{"formula": "Y3PdPt2In3", "sg": "P-62m", "xc": "DFT (r2SCAN)", "highest phonon energy ħω_max [meV]": 24}
{"formula": "Nb5Ge3B", "sg": "P63/mcm", "xc": "DFT (r2SCAN)", "highest phonon energy ħω_max [meV]": 73}
{"formula": "Sc2HfAl9", "sg": "P4/mmm", "xc": "PBEsol+SOC", "highest phonon energy ħω_max [meV]": 43}
{"formula": "alpha-diniobium carbide", "sg": "Pnma, no. 62", "xc": "DFT (r2SCAN)", "highest phonon energy ħω_max [meV]": 83}
{"formula": "ScZr2Ru4Ga", "sg": "R-3m", "xc": "DFT (r2SCAN)", "highest phonon energy ħω_max [meV]": 37}
{"formula": "YAu2", "sg": "I4/mmm, no. 139", "xc": "PBEsol+SOC", "highest phonon energy ħω_max [meV]": 24}
{"formula": "RuB2", "sg": "Pmmn", "xc": "DFT (r2SCAN)", "highest phonon energy ħω_max [meV]": 100}
{"formula": "Zn4Se3S", "sg": "P-43m, no. 215", "case": "p-type carriers", "xc": "PBEsol on HSE06 bands+SOC", "highest phonon energy ħω_max [meV]": 37}